## monoclinic ordered Ga0.4Al0.6P(100) surface (C2), t_film = 17.3 Å
PBEsol+D3(BJ) results
ionization potential: 5.02 eV

## tetragonal K2CsAsO4(100) surface (I-42m), t_film = 9.6 Å
HSE results
ionization potential: 6.21 eV

## BiAuSr2, (110) slab, thickness of about 8 Å, with substitution of the outermost Bi by Sb
HSE results
ionization potential: 3.13 eV

## tetragonal magnesium dicarbide(110) surface (P4_2/mnm), t_film = 13.9 Å
r²SCAN results
ionization potential: 6.60 eV

## orthorhombic Sn2Pb2MgSe5(100) surface (Imm2), t_film = 8.3 Å
LAK results
ionization potential: 4.51 eV

## tetragonal GaCuSr2O3S(100) surface (P4/nmm), t_film = 7.7 Å
r²SCAN results
ionization potential: 3.37 eV

## monoclinic SnZr4Se10 (C2/m), two-dimensional (2D) nanosheet, number of layers: 2
optB88-vdW results
ionization potential: 6.03 eV

## rhombohedral ordered Cd0.2Zn0.8S0.4Se0.6(11-20) surface (R3m), t_film = 7.9 Å
GGA-PBEsol results
ionization potential: 5.83 eV

## orthorhombic Ga2InP2Sb(010) surface (Imm2), t_film = 8.2 Å
GGA-PBEsol results
ionization potential: 4.36 eV

## orthorhombic CoScH3(100) surface (Cmcm), t_film = 6.9 Å
GGA-PBEsol results
ionization potential: 3.50 eV

## tetragonal Tl2MgSiSe4(100) surface (I-42m), t_film = 11.9 Å
LAK results
ionization potential: 6.03 eV

## scheelite-type calcium molybdenum oxide(001) surface, t_film = 8.5 Å
rev-vdW-DF2 results
ionization potential: 7.61 eV

## monoclinic LiPoO2Br(010) surface (P2_1/m), t_film = 6.1 Å
GGA-PBEsol results
ionization potential: 6.09 eV

## tetragonal PbFAt (P4/nmm), two-dimensional (2D) nanosheet, number of layers: 2
MGGAC results
ionization potential: 6.49 eV

## Ca3N2 (C2/m), (100) surface, 12.1 Å film
EV93 results
ionization potential: 2.17 eV

## trigonal PbCa2I6 (P-31m), two-dimensional (2D) nanosheet, number of layers: 2
r²SCAN+D3(BJ) results
ionization potential: 6.67 eV